DFT results

Calculations on Br_O in monoclinic HfO2 (P21/c) (3-fold Hf-coordinated O site, mean distance 2.08 Å, total magnetic moment 0 μB for q = +3 and 1 μB for q = +2) with r²SCAN (remark: it has rearranged away from the named sites; one charge is never the lowest (negative U); from an extrapolated curve; such barriers missed their lab check, and real ones can be far lower) yield an electron capture barrier Eb (classical, CCD, initial charge state q = +3) of 0.26 eV and a Marcus barrier for conduction-band electron capture by the +3 charge state of 0.64 eV.